{"formula": "BeO(101̄0) surface", "sg": "P6₃/m", "case": "BeO termination above Be", "xc": "r²SCAN", "position of filled surface states above the valence band edge [eV]": 0.29, "offset of the empty surface band minimum below the bulk CBM [eV]": 0.50, "tensile surface stress τ averaged over in-plane directions [N/m]": 0.5}